[r2SCAN+rVV10] bare Cu(100), etch step CH3F(g) → CH3 (on 2 Cu) + F (on 2 Cu) (CH3F breaking its C-F bond), 1.01 nm² cell: F-C separation at the saddle point (bond broken in the reaction) = 1.98 Å, lower bound on the imaginary frequency of the transition state = 502 cm^-1
[r2SCAN+rVV10] unpassivated GaN(10-10) surface, etch step COF2(g) → COF (on 1 Ga and 1 N) + F (on 1 Ga) (COF2 breaking its C-F bond), simulation box with 0.99 nm² in-plane area (remark: the saddle covers only a later part of the step): scissile F–C bond length in the transition structure = 1.66 Å, lower bound on the imaginary frequency of the transition state = 262 cm^-1